InAl5Rh2Y6Ge4 in Amm2 by GAM (remark: doubtful: it includes the strain energy of another functional's geometry) => Y3RhAl3Ge2–Y3RhIn3Ge2 mixing energy (P-62m endmembers as reference) 7.034 meV atom⁻¹